First-principles data

ZnInGaO4 in R3m, Ag on In's site, ordered model, neutral, 2 unpaired electrons, 1e20 defects/cm³; HSE06 (partly with r2SCAN force constants) + T-matrix and Boltzmann transport (remark: the same calculation in r2SCAN missed its lab check; leaves out scattering by the defect's spin or reorientation; the change in the bonds probably reaches beyond the atoms calculated; the real, disordered material conducts heat much less well); average phonon-defect relaxation rate 1/τ at 0.5 THz, mass mismatch only 5.5e-05 ns⁻¹; average phonon-defect relaxation rate 1/τ at 1 THz, mass mismatch only 0.00090 ns⁻¹; average phonon-defect relaxation rate 1/τ at 1.5 THz, mass mismatch only 0.0051 ns⁻¹; average phonon-defect relaxation rate 1/τ at 2 THz, mass mismatch only 0.015 ns⁻¹; average phonon-defect relaxation rate 1/τ at 3 THz, mass mismatch only 2.4 ns⁻¹; average phonon-defect relaxation rate 1/τ at 4 THz, mass mismatch only 0.40 ns⁻¹
beta-Si3N4, Hf incorporated on the Si sublattice (Hf_{Si}), defect charge -2, concentration 1e20 cm⁻³, carrier-phonon scattering not included; PBEsol (partly with r2SCAN force constants) + T-matrix and Boltzmann transport (remark: the same calculation in r2SCAN missed its lab check on dopants that give free carriers; this method makes the pure crystal's conductivity far too high); average phonon-defect relaxation rate 1/τ at 2 THz, mass mismatch only 7.8 ns⁻¹; average phonon-defect relaxation rate 1/τ at 3 THz, mass mismatch only 94 ns⁻¹; average phonon-defect relaxation rate 1/τ at 4 THz, mass mismatch only 390 ns⁻¹; average phonon-defect relaxation rate 1/τ at 6 THz, mass mismatch only 130 ns⁻¹; average phonon-defect relaxation rate 1/τ at 8 THz, mass mismatch only 79 ns⁻¹; average phonon-defect relaxation rate 1/τ at 12 THz, mass mismatch only 66 ns⁻¹
Mg1 O1, Bi incorporated on the Mg sublattice (Bi_{Mg}), defect charge +3, concentration 1e20 cm⁻³, carrier-phonon scattering not included; HSE06 (partly with r2SCAN force constants) + T-matrix and Boltzmann transport (remark: the same calculation in r2SCAN missed its lab check on dopants that give free carriers); average phonon-defect relaxation rate 1/τ at 2 THz, mass mismatch only 16 ns⁻¹; average phonon-defect relaxation rate 1/τ at 3 THz, mass mismatch only 710 ns⁻¹; average phonon-defect relaxation rate 1/τ at 4 THz, mass mismatch only 140 ns⁻¹; average phonon-defect relaxation rate 1/τ at 6 THz, mass mismatch only 44 ns⁻¹; average phonon-defect relaxation rate 1/τ at 8 THz, mass mismatch only 26 ns⁻¹; average phonon-defect relaxation rate 1/τ at 12 THz, mass mismatch only 22 ns⁻¹
As1 Ga1, Pt incorporated on the Ga sublattice (Pt_{Ga}), defect charge +1, concentration 1e20 cm⁻³, carrier-phonon scattering not included; r2SCAN + T-matrix and Boltzmann transport (remark: this method missed its lab check on dopants that give free carriers; rough, as its electronic state depends on the k-points; rough, as its distortion may be an artifact of one k-point; sensitive to a small gap between the defect's levels); average phonon-defect relaxation rate 1/τ at 0.5 THz, mass mismatch only 0.039 ns⁻¹; average phonon-defect relaxation rate 1/τ at 1 THz, mass mismatch only 1.1 ns⁻¹; average phonon-defect relaxation rate 1/τ at 1.5 THz, mass mismatch only 23 ns⁻¹; average phonon-defect relaxation rate 1/τ at 2 THz, mass mismatch only 62 ns⁻¹; average phonon-defect relaxation rate 1/τ at 3 THz, mass mismatch only 24 ns⁻¹; average phonon-defect relaxation rate 1/τ at 4 THz, mass mismatch only 9.0 ns⁻¹